Computed values

When polar orthorhombic (Pca21) Hf0.5Zr0.5O2 with Mg on 3.12% of the cation sites and compensating vacancies on 1.56% of the O sites ((111) film at +1% biaxial strain, one quasi-random Zr16Hf15MgO63 cell) is calculated with DFT-LDA (remark: not checked against measurements), the average low-frequency dielectric constant at constant strain is 23.8, the static dielectric constant perpendicular to the film plane at constant strain is 23.6, the average high-frequency dielectric constant ε_∞ is 5.25, the ε_aa(0) at fixed strain, a being the long axis is 20.6, the strain-clamped static dielectric constant ε_bb is 25.8 and the polar-axis (c) static dielectric constant, strain-clamped is 25.1.
We ran r2SCAN+rVV10 with PBEsol's Born charges and ε∞ on Ca3Hf2O7 in the Ruddlesden-Popper structure ((001) film at +2% biaxial strain, space group Cmc21, the ideal Ruddlesden-Popper cell's axes a ≤ b, single domain at 0 K and fixed strain) (remark: not checked against measurements) and found that its orientationally averaged static dielectric constant is 23.2, its through-thickness static relative permittivity is 17.1, its static dielectric constant ε_0 in the a direction is 26.3, its static dielectric constant along b is 26.3 and its static permittivity parallel to the c axis is 17.1.
We ran DFT (PBEsol) on Hf0.5Zr0.5O2:Ga (Pca2₁, 6.25% cation-site substitution, 1.56% of O sites vacant for charge balance) ((001) film, in-plane biaxial strain +1%, a single quasi-random Hf15Zr15Ga2O63 configuration) (remark: not checked against measurements) and found that its average low-frequency dielectric constant at constant strain is 26.7, its static dielectric constant perpendicular to the film plane at constant strain is 29.3, its average high-frequency dielectric constant ε_∞ is 5.26, its ε_aa(0) at fixed strain, a being the long axis is 21.9, its strain-clamped static dielectric constant ε_bb is 28.9 and its polar-axis (c) static dielectric constant, strain-clamped is 29.3.
When an anatase cell of 16 TiO2 units with 1 Al and 1 V occupying Ti positions (energetically most favorable arrangement found, stress-free cell (P1), referred to ideal anatase axes with a ≤ b, mechanically clamped single-domain response at 0 K) is calculated with DFT (PBEsol) (remark: the same calculation in r2SCAN+rVV10 missed its lab check; the cell is polar, so this may be a frozen ferroelectric's response), the orientationally averaged static dielectric constant is 45.9, the static dielectric constant ε_0 in the a direction is 53.6, the static dielectric constant along b is 52.7 and the static permittivity parallel to the c axis is 31.4.